Simulation summary

With r2SCAN meta-GGA, we obtain for barium titanate (#87) (under biaxial strain of +1% in the (001) plane) an out-of-plane strain normal to (001) of -0.718 %. With GGA-PBEsol, we obtain for Ni<sub>6</sub>TlAlN<sub>2</sub> (#123) (under biaxial strain of +1.5% in the (001) plane) an out-of-plane strain normal to (001) of -1.454 %.